Simulation summary

crystal  space group  case  method  remark  Ca 2p core-level shift with respect to Ca_Al in the -1 charge state [eV]
α-Al2O3  R-3c  Ca on Al's site next to La on Al's site, charge -1, atom: Ca with 6 O at 2.05 to 2.35 Å, part of the defect  PBEsol ΔSCF on r²SCAN geometries  such values missed their lab check, which had only other elements  0.14